formula	case	functional	remark	result
near-interface V_N–F defect in the Al₂O₃/GaN(0001) stack	4.1 Å from the Al₂O₃/Ga-face GaN(0001) interface (interface 1), on the GaN side	r2SCAN	one site in one model; not checked against measurements	passivation reaction energy (negative if exothermic) exchanging atoms with F2 molecules (Fermi level at mid-gap of GaN) -4.36 eV; passivation reaction energy (negative if exothermic) from HF, releasing 1/2 H2 (Fermi level at mid-gap of GaN) -1.55 eV
near-interfacial V_O (F added) in HfO₂/Si(001)	1.1 Å from the upper (001) face of Si, interface 1, into amorphous HfO₂	HSE06	one site in one model; not checked against measurements	passivation reaction energy (negative if exothermic) exchanging atoms with F2 molecules (Fermi level at mid-gap of Si) -4.69 eV; passivation reaction energy (negative if exothermic) from HF, releasing 1/2 H2 (Fermi level at mid-gap of Si) -1.79 eV